Simulation summary

1. LiZrPtIn (F-43m): r2SCAN density 9.83 g/cm³, energy above competing phases -74 meV/atom, cohesive energy 4.71 eV/atom
2. BiNb5O4 (P4/mmm): r2SCAN density 8.02 g/cm³, cohesive energy 6.18 eV/atom, states at Fermi level 0.60 per eV per atom
3. 2H-TaS2: optB86b-vdW density 6.94 g/cm³, energy above competing phases 5 meV/atom, states at Fermi level 0.83 per eV per atom; vs experiment: density 6.86 g/cm³ (hexagonal)
4. Mg6Nb2Zn (P4/nmm): r2SCAN+rVV10 density 3.57 g/cm³, energy above competing phases 59 meV/atom, cohesive energy 2.88 eV/atom, states at Fermi level 0.56 per eV per atom